First-principles data

Compound & System & Method & Remark & Gain of s electrons in the atom's sphere (relative to the same atom without the defect) \\
\hline
amorphous InGaZnO4 quenched at 270 K/ps & Ga atom (with a share of the trapped electrons; neighbours O at 1.83, 1.86 and 1.89 Å; nearest metal In at 2.63 Å; 3.99 Å from the defect) at interstitial H (charge -1; as a hydroxyl; nearest metals Ga at 2.2 Å, Ga at 2.3 Å, Ga at 2.6 Å, Zn at 2.7 Å and Ga at 2.8 Å) & r²SCAN & a learned potential made the glass; metals trap two of the electrons, and in HSE06 such forms are almost never as stable as charge +1; includes a lasting rearrangement of the glass & 0.06 \\